First-principles data

## α-magnesium sulfate, uniaxial [010] strain of -2.25%
LDA results
me*: 0.50 m_e

## orthorhombic Mg3ZnO4 (Cmmm)
PBE+D3(BJ) results
me*: 0.30 m_e

## orthorhombic TaVO5 (Pmn21)
PBEsol results
remark: doubtful
me*: 2.48 m_e

## RbGeBr2I (P4/mmm)
PBEsol results
me*: 0.08 m_e

## rhombohedral Be2Zn3S4Se (R3m), uniaxial [11-20] strain of +2.4%
r2SCAN results
me*: 0.44 m_e

## orthorhombic KLiTa2O6 (Amm2)
PBE results
me*: 0.49 m_e

## Al2CS (P3m1)
revTPSS results
me*: 0.37 m_e

## Pb4Sn2S4TeSe (Amm2)
PBE results
me*: 0.47 m_e